First-principles data

atomic O adsorbed on Ru(0001) precovered with 1.3 chd per nm², 1.59 nm² cell, chd: 1,3-cyclohexadiene by rev-vdW-DF2 (remark: the search may have missed a lower arrangement of the layer) -> net atoms-in-molecules (AIM) charge of the adsorbate -0.88 e, ΔΦ (after minus before adsorption) -0.02 eV, top harmonic vibrational frequency of the adsorbed species 466 1/cm